Br6Tl2Zr (space group R-3, #148), niobium incorporated on the zirconium sublattice (NbZr), 1-in-4 replacement by r2SCAN+rVV10 => lattice parameter a 7.408 Å, c 17.91 Å, average distance from the dopant site to its 6 nearest neighbors 2.571 Å, atomic volume change ΔΩ/Ω0 -0.625 %